Computed values

## Ni$_3$S [C2/m], pressurized to 15 GPa
PBEsol results
atomic volume: 10.6 Å^3/atom

## Re3Ru [Imm2]
r²SCAN results
DOS near E$_F$ (about ±0.2 eV): 0.673 states/eV per atom
avg. Fermi velocity v$_F$: 5.158 10⁵ m/s

## WO3 [P-421m], +3% shear strain between [110] and [001]
PBEsol results
calculated smallest valence-to-conduction band gap at the same k-point: 1.090 eV
expt.: unstrained WO3 (P21/c): smallest direct gap = 3.5 eV (direct optical gap, photoelectrochemical)

## BiLiSi$_2$O$_6$ [R3]
r²SCAN results
atomic volume: 9.1 Å^3/atom

## Sr6AlInO2 [Fm-3m], +1.5% biaxial strain in the (001) plane, other dimensions held
r2SCAN-L results
DOS near E$_F$ (about ±0.2 eV): 0.889 states/eV per atom

## GaMnGe [P4/nmm], +2% equibiaxial strain in (001)
PBEsol results
atomic volume: 15.0 Å^3/atom

## PdPtSi$_2$ [R3m]
HSE06 results
DOS near E$_F$ (about ±0.2 eV): 0.311 states/eV per atom
avg. Fermi velocity v$_F$: 6.017 10⁵ m/s

## PdPt$_2$LaCa$_2$Ge$_3$ [Amm2], using the Ca$_2$LaPt$_2$PdSn$_3$ cell parameters
PBEsol results
Debye temperature from elastic wave velocities: 178.4 K